First-principles data

crystal; symmetry; method; result
Cu5As; Cmme, #67; r2SCAN meta-GGA; "field gradient Vzz (As) 2.67 ×10²¹ V/m²; field gradient's asymmetry (As) 0.24; quadrupole coupling size (As) 20.0 MHz; highest NQR line (As) 10.1 MHz"
YAgZnF6; P-31c, #163; r2SCAN meta-GGA; "field gradient Vzz (Ag) 2.01 ×10²¹ V/m²; field gradient's asymmetry (Ag) 0.00; field gradient Vzz (Y) 8.61 ×10²¹ V/m²; field gradient's asymmetry (Y) 0.00; field gradient Vzz (Zn) 1.46 ×10²¹ V/m²; field gradient's asymmetry (Zn) 0.00"
Cu2NiGeS4; C2, #5; r2SCAN meta-GGA; "field gradient Vzz (Ni) 5.53 ×10²¹ V/m²; field gradient's asymmetry (Ni) 0.64; quadrupole coupling size (Ni) 21.7 MHz; highest NQR line (Ni) 11.5 MHz"
NbV2Mo; P4/mmm, #123; r2SCAN meta-GGA; "field gradient Vzz (Nb) -2.26 ×10²¹ V/m²; field gradient's asymmetry (Nb) 0.00; quadrupole coupling size (Nb) 17.5 MHz; highest NQR line (Nb) 2.91 MHz; field gradient Vzz (V) 0.49 ×10²¹ V/m²; field gradient's asymmetry (V) 0.00"
MgPdAl; Pnma; r2SCAN meta-GGA; "field gradient Vzz (Mg) 0.84 ×10²¹ V/m²; field gradient's asymmetry (Mg) 0.65; quadrupole coupling size (Mg) 4.02 MHz; highest NQR line (Mg) 1.13 MHz; field gradient Vzz (Pd) 4.65 ×10²¹ V/m²; field gradient's asymmetry (Pd) 0.01"
Sc2CrMn3; P6_3/mmc, #194; r2SCAN meta-GGA; "field gradient Vzz (Sc) -1.08 ×10²¹ V/m²; field gradient's asymmetry (Sc) 0.00; quadrupole coupling size (Sc) 5.74 MHz; highest NQR line (Sc) 1.23 MHz; field gradient Vzz (Cr) -3.21 ×10²¹ V/m²; field gradient's asymmetry (Cr) 0.58"
CsTlSeO3; P-3m1; r2SCAN meta-GGA; "field gradient Vzz (Cs) 4.19 ×10²¹ V/m²; field gradient's asymmetry (Cs) 0.00; quadrupole coupling size (Cs) 0.347 MHz; highest NQR line (Cs) 0.074 MHz; field gradient Vzz (Se) -32.3 ×10²¹ V/m²; field gradient's asymmetry (Se) 0.00"
V6AuGe; Pm-3; r2SCAN meta-GGA; "field gradient Vzz (V) 1.71 ×10²¹ V/m²; field gradient's asymmetry (V) 0.88; quadrupole coupling size (V) 2.15 MHz; highest NQR line (V) 0.422 MHz; field gradient Vzz (Ge) 1.40 ×10²¹ V/m²; field gradient's asymmetry (Ge) 0.00"
Nb2Ru3Sn; Cmmm, #65; r2SCAN meta-GGA; "field gradient Vzz (Nb) -1.59 ×10²¹ V/m²; field gradient's asymmetry (Nb) 0.76; quadrupole coupling size (Nb) 12.3 MHz; highest NQR line (Nb) 1.95 MHz; field gradient Vzz (Sn) 7.00 ×10²¹ V/m²; field gradient's asymmetry (Sn) 0.51"
Na6CoBr6Cl2; R-3m, #166; r2SCAN+U+rVV10; "field gradient Vzz (Co) 7.63 ×10²¹ V/m²; field gradient's asymmetry (Co) 0.00; quadrupole coupling size (Co) 77.5 MHz; highest NQR line (Co) 16.6 MHz; field gradient Vzz (Br) 10.7 ×10²¹ V/m²; field gradient's asymmetry (Br) 0.07"
V3Cr3As2; R32, #155; r2SCAN meta-GGA; "field gradient Vzz (V) -1.27 ×10²¹ V/m²; field gradient's asymmetry (V) 0.23; quadrupole coupling size (V) 1.60 MHz; highest NQR line (V) 0.341 MHz; field gradient Vzz (Cr) -1.32 ×10²¹ V/m²; field gradient's asymmetry (Cr) 0.17"
K2Ag2GeS4; Fddd, #70; r2SCAN meta-GGA; "field gradient Vzz (K) -1.77 ×10²¹ V/m²; field gradient's asymmetry (K) 0.53; quadrupole coupling size (K) 2.58 MHz; highest NQR line (K) 1.35 MHz; field gradient Vzz (Ag) -20.3 ×10²¹ V/m²; field gradient's asymmetry (Ag) 0.33"
Ti6Ge2Sb; P-62m; r2SCAN meta-GGA; "field gradient Vzz (Ge) 7.86 ×10²¹ V/m²; field gradient's asymmetry (Ge) 0.00; quadrupole coupling size (Ge) 37.2 MHz; highest NQR line (Ge) 6.21 MHz; field gradient Vzz (Sb) -6.51 ×10²¹ V/m²; field gradient's asymmetry (Sb) 0.00"
LaZnIn5; P4/mmm, #123; r2SCAN meta-GGA; "field gradient Vzz (La) 0.97 ×10²¹ V/m²; field gradient's asymmetry (La) 0.00; quadrupole coupling size (La) 4.85 MHz; highest NQR line (La) 1.04 MHz; field gradient Vzz (Zn) -0.45 ×10²¹ V/m²; field gradient's asymmetry (Zn) 0.00"
La2Co3CuGe4; P-4m2, #115; r2SCAN meta-GGA; "field gradient Vzz (La) 1.93 ×10²¹ V/m²; field gradient's asymmetry (La) 0.97; quadrupole coupling size (La) 9.59 MHz; highest NQR line (La) 1.85 MHz; field gradient Vzz (Cu) 0.36 ×10²¹ V/m²; field gradient's asymmetry (Cu) 0.01"
Ba2AgIn3; Cm; r2SCAN meta-GGA; "field gradient Vzz (Ag) 7.30 ×10²¹ V/m²; field gradient's asymmetry (Ag) 0.00"
Ni2FeTe2; P2_1/m, #11; r2SCAN meta-GGA; "field gradient Vzz (Fe) 3.54 ×10²¹ V/m²; field gradient's asymmetry (Fe) 0.38"
LaAuAl; Imm2, #44; r2SCAN meta-GGA; "field gradient Vzz (Al) 1.13 ×10²¹ V/m²; field gradient's asymmetry (Al) 0.11; quadrupole coupling size (Al) 4.00 MHz; highest NQR line (Al) 1.20 MHz"
Na6BaBr8; Fm-3m, #225; r2SCAN+rVV10; "field gradient Vzz (Na) -0.181 ×10²¹ V/m²; field gradient's asymmetry (Na) 0.83; quadrupole coupling size (Na) 0.454 MHz; highest NQR line (Na) 0.252 MHz; field gradient Vzz (Ba) 0.00 ×10²¹ V/m²"
CsNaAgBr3; P21/m; r2SCAN+rVV10; "field gradient Vzz (Cs) -3.92 ×10²¹ V/m²; field gradient's asymmetry (Cs) 0.15; quadrupole coupling size (Cs) 0.325 MHz; highest NQR line (Cs) 0.069 MHz; field gradient Vzz (Na) -0.23 ×10²¹ V/m²; field gradient's asymmetry (Na) 0.96"
GdCCl; C2/m, #12; r2SCAN+rVV10; "field gradient Vzz (Gd) -12.2 ×10²¹ V/m²; field gradient's asymmetry (Gd) 0.27; quadrupole coupling size (Gd) 375 MHz; highest NQR line (Gd) 190 MHz; field gradient Vzz (C) -4.68 ×10²¹ V/m²; field gradient's asymmetry (C) 0.06"
UCu2Ge2; I4/mmm, #139; r2SCAN meta-GGA; "field gradient Vzz (Cu) -1.37 ×10²¹ V/m²; field gradient's asymmetry (Cu) 0.44; quadrupole coupling size (Cu) 7.28 MHz; highest NQR line (Cu) 3.76 MHz; field gradient Vzz (Ge) 8.80 ×10²¹ V/m²; field gradient's asymmetry (Ge) 0.10"
RbCeNiS3; Cmcm; r2SCAN+rVV10; "field gradient Vzz (Rb) 1.89 ×10²¹ V/m²; field gradient's asymmetry (Rb) 0.79; quadrupole coupling size (Rb) 6.11 MHz; highest NQR line (Rb) 3.36 MHz; field gradient Vzz (Ni) -14.4 ×10²¹ V/m²; field gradient's asymmetry (Ni) 0.83"
Ni8Ga; I4/mmm, #139; r2SCAN meta-GGA; "field gradient Vzz (Ga) 0.13 ×10²¹ V/m²; field gradient's asymmetry (Ga) 0.00; quadrupole coupling size (Ga) 0.558 MHz; highest NQR line (Ga) 0.279 MHz"